With r2SCAN on HSE06 geometries, we obtain for the La<sub>Hf</sub>–F<sub>O</sub> center in ordered Hf<sub>0.5</sub>Zr<sub>0.5</sub>O<sub>2</sub> (Pc) (polar orthorhombic phase, Hf and Zr in alternate (001) planes, charge +1, spin 1/2, on the O site with 1 Hf and 2 Zr at a mean 2.11 Å, about C1 symmetry, nucleus: O with 1 O at 2.07 Å, 1 Hf at 2.10 Å, 1 Zr at 2.11 Å and 1 La at 2.32 Å, with the most spin) (remark: a lower, rearranged state exists) a ¹⁷O C<sub>Q</sub> of -7.93 MHz and a N↑ − N↓ in the atom's Voronoi cell of 0.483 electrons. Calculations on Mg on Al's site next to interstitial Cu in alpha-Al2O3 (R-3c) (charge -1, spin 1/2, about C3 symmetry, nucleus: O with 3 Al at 1.79 to 1.88 Å and 1 Cu at 2.14 Å, 2.38 Å from the atom with the most spin, mean of 3 alike) with DD-PBE0 on HSE06 geometries (remark: this charge is never the stable one; the sign means little, as η is near 1) yield a ¹⁷O C<sub>Q</sub> of 2.37 MHz.